Calculated properties

When a vacancy–F defect pair ($\mathrm{V_{Ge}}$–$\mathrm{F_{i}}$) in diamond-cubic Ge (Fd$\bar{3}$m, no. 227) (at the measured lattice, charge 0, spin 1/2, about Cs symmetry, nucleus: Ge with 4 Ge at 2.45 Å, 6.15 Å from the atom with the most spin) is calculated with r²SCAN on HSE06 geometries (remark: sensitive to the k-mesh; the isotropic part lacks core polarization), the ⁷³Ge isotropic HF parameter a is -10.3 MHz and the anisotropic ⁷³Ge hyperfine coupling constant b (A∥ = a + 2b) is -1.34 MHz.

We ran DD-PBE0 on HSE06 geometries on an Al–Ga defect pair ($\mathrm{Al_{Ge}}$–$\mathrm{Ga_{Ge}}$) in argutite (GeO$_2$) (charge -1, spin 1/2, about Cs symmetry, nucleus: Ge with 6 O at 1.83 to 1.95 Å, 1.95 Å from the atom with the most spin) (remark: the isotropic part lacks core polarization) and found that its ⁷³Ge isotropic HF parameter a is 8.37 MHz and its anisotropic ⁷³Ge hyperfine coupling constant b (A∥ = a + 2b) is 0.30 MHz.